Simulation summary

Within PBE, In2GaAsSb2 (space group P3m1) (+2% uniaxial strain along [1-100], other dimensions held) is found to have a ⟨dNN⟩ of 2.707 angstrom, a shortest Sb–X distance (X in the first shell) of 2.696 angstrom and a distance from Sb to its farthest first-shell neighbor of 2.891 angstrom.
iron distannide (space group P4/mmm) was studied in PBE, where its net spin moment equals 0.56 Bohr magnetons per atom.
ordered Ta0.5Nb0.5N (space group Pmm2) (10 GPa) was studied in revPBE, where its mean density of states in a window of roughly ±0.2 eV centred on EF equals 0.057 states/eV per atom.
Al2Ga4P3As3 (space group P1) (-3% uniaxial strain along [010]) was studied in r²SCAN, where its calculated lowest direct bandgap equals 1.766 eV.
Within PBE, RbScPBr (space group R3m) is found to have an electron band mass of 1.39 m_e.
Within MACE-MPA-0 (machine-learned potential), TiMoSi (space group F-43m) is found to have a V/N of 17.2 Å³/atom.
ordered Hf0.5Zr0.5VO4 (space group C222) was studied in PBE, where its largest on-site spin moment equals 1.028 μB.
An ultrathin sheet of ZrTe2I2 (in the ThTe2I2 lattice) was studied in PBEsol (remark: without LO-TO splitting), where its highest-frequency Γ mode without LO–TO splitting equals 224 cm^-1.
Within LDA, K4SbTaO6 (space group P3) (remark: doubtful) is found to have an electron band mass of 1.42 m_e.
MgSnGe2As4 (space group Cm) was studied in r²SCAN (remark: doubtful), where its mean density of states in a window of roughly ±0.2 eV centred on EF equals 0.087 states/eV per atom.
TaMoS3Te (space group P3m1) was studied in rev-vdW-DF2, where its V/N equals 20.7 Å³/atom.
LiGeNO (space group Pca21) (in the LiSiNO lattice) was studied in PBEsol, where its ⟨dNN⟩ equals 1.775 angstrom and its average distance from the Ge site to its 4 nearest neighbors equals 1.809 angstrom.